TM gives C6H18BGaO in P2_1/c, No. 14 (at 2 GPa) a hole effective mass (harmonic mean over directions) of 3.799 m₀.

vdW-DF-cx gives C6NH6Br3 in P2_1/m, No. 11 (-3% biaxial strain in the (001) plane) a hole effective mass (harmonic mean over directions) of 2.788 m₀.

r2SCAN+rVV10 gives SnPtS4 in P2/m, No. 10 a hole effective mass (harmonic mean over directions) of 0.883 m₀.

HSE predicts that NbCoSi in R-3m, No. 166 (remark: doubtful) has a hole effective mass (harmonic mean over directions) of 0.707 m₀.